DFT results

## Sr2CaB2O6 in C2/m
TASK results
remark: doubtful
harmonic mean of the directional hole effective masses: 1.797 m_0